Formula, Case, Functional, Remark, Result
a-SiO2 slab with 4.1 surface OH per nm², "reaction O-H* + Ru(cymene)(chd) → O-Ru(chd)(cymene·H)* (Ru(cymene)(chd) = (1,3-cyclohexadiene)(p-cymene)ruthenium) at a full inhibitor layer of (dimethylamino)trimethylsilane (bound by SiMe3(NMe2) + H* → SiC3H9* + C2H7N; 2.8 per nm²), less one molecule per cell,, slab cell with a surface area of 1.45 nm²", r²SCAN+rVV10, one patch of a glass that a learned potential made; the slab has a lower form, Bader charge of the reacting O atom at the transition state -1.45 e; Bader charge of the reacting H atom at the transition state 0.40 e; Bader charge of the reacting Ru atom at the transition state 0.75 e; Bader charge of the reacting C atom at the transition state -0.10 e
a-HfO2 slab with 6.7 surface OH per nm², "reaction Hf(NEtMe)4 → HfC12H32N4(H)* (in which the surface's O-H bond parts, with what it took from the surface in brackets; Hf(NEtMe)4 = tetrakis(ethylmethylamido)hafnium) at a full inhibitor layer of acetylacetone (enol) (bound by Hacac + OH* → C5H7O2* + H2O; 3.3 per nm²), slab cell with a surface area of 1.19 nm²", r²SCAN+rVV10, one patch of a glass that a learned potential made, Bader charge of the reacting O atom at the transition state -1.32 e; Bader charge of the reacting H atom at the transition state 0.55 e; Bader charge of the reacting Hf atom at the transition state 2.42 e; Bader charge of the reacting N atom at the transition state -1.22 e
a-Al2O3 slab with 7.2 surface OH per nm², "reaction O-H* + Mo(PhEt)2 → O-Mo(PhEt)(PhEt·H)* (Mo(PhEt)2 = bis(ethylbenzene)molybdenum) at a full inhibitor layer of ethanol (bound by EtOH + OH* → C2H5O* + H2O; 5.4 per nm²), less one molecule per cell,, slab cell with a surface area of 1.11 nm²", r²SCAN+rVV10, a spectator ligand has slipped on or left its metal; an unconfirmed saddle; one patch of a glass that a learned potential made; the slab has a lower form, Bader charge of the reacting O atom at the transition state -1.49 e; Bader charge of the reacting H atom at the transition state 0.13 e; Bader charge of the reacting Mo atom at the transition state 1.21 e; Bader charge of the reacting C atom at the transition state -0.11 e